Simulation summary

Q: What does GGA-PBEsol give for the band of the O-H stretch of OH bonded to Si (one mode per cell) at the reacting site after the step O-H* + HfCl4 → O-HfCl3* + HCl on α-quartz SiO2(10-10) with 7.6 vicinal silanols per nm² (1.3 nm² cell) (remark: the product may have lower forms)?
A: The d_avg of the bonds involved in the stretching mode is 0.974 Å.